Calculated properties

compound & system & functional & remark & result \\
\hline
amorphous InGaZnO4 of low density (4.75 g/cm³) & O atom (bonded to 1 In and 2 Ga; 2.74 Å from the defect) at interstitial H (charge -1; as a hydroxyl; nearest metals Zn at 2.5 Å, In at 2.6 Å, Zn at 2.6 Å, In at 3.0 Å and Zn at 3.0 Å) & r2SCAN meta-GGA & not checked against measurements; a learned potential made the glass; it may ionize in a larger cell; metals trap two of the electrons, and in HSE06 such forms are almost never as stable as charge +1; without the cell's charged background, about 0.2 eV higher per unit of positive charge; with the core hole its sign may differ & initial-state oxygen 1s core-electron binding energy minus its mean value in the film without defects -0.07 eV; initial-state O 1s core-level binding energy shift relative to the same atom in the defect-free structure -0.23 eV \\
a-SiO$_2$ slab with 4.1 surface OH per nm² & reaction O-[C3H9Si]* + Ru(EtCp)2 → O-Ru(EtCp)* + [C3H9Si]EtCp (Ru(EtCp)2 = bis(ethylcyclopentadienyl)ruthenium) at a full inhibitor layer of (dimethylamino)trimethylsilane (bound by SiMe3(NMe2) + H* → SiC3H9* + C2H7N; 2.8 per nm²), less one molecule per cell,, 1.45 nm² cell & rev-vdW-DF2//r²SCAN+rVV10 & not checked against measurements; a higher saddle may lie on the way; from a constrained structure, not a true saddle; one patch of a glass that a learned potential made; the slab has a lower form & transition-state energy relative to the separated reactants 3.25 eV; activation barrier from the adsorbed state 3.93 eV \\